When SrPbZrTiO6 (Pm) is calculated with GGA-PBE, the V/N is 13.9 Å³ per atom.
We ran GGA-PBEsol on ordered In0.5Ga0.5Sb (Cm) and found that its minimum interatomic distance is 2.815 Å.
When the (100) surface of SnSiO4 (P-421m) (11.3 Å film) is calculated with HSE06+D3(BJ)-ATM, the VBM depth below vacuum is 8.68 eV.
We ran SevenNet-0 (machine-learned potential) on Zr2NbMn8Al (P3m1) and found that its B0 is 170 GPa.